Computed values

Formula	Case	Functional	Remark	Result
surface step BH3* + I* → BH2* + HI* on the (321) face of molybdenum	-	optB88-vdW//rev-vdW-DF2	not checked against measurements	reaction energy relative to isolated adsorbed species, without coadsorbate interactions 1.82 eV
bare Ru(0001)	reaction HfCp(NMe2)3 → C11H22HfN3* + H* (by C-H scission; HfCp(NMe2)3 = (cyclopentadienyl)tris(dimethylamido)hafnium) at a full inhibitor layer of 2,2,6,6-tetramethyl-3,5-heptanedione (enol) (bound by Hthd → C11H19O2* + ½ H2; 1.9 per nm²), 1.57 nm² cell	optB88-vdW//r²SCAN+rVV10	not checked against measurements; a product has no bond to the surface, and might desorb	reaction energy to the adsorbed products, relative to the separated reactants 0.75 eV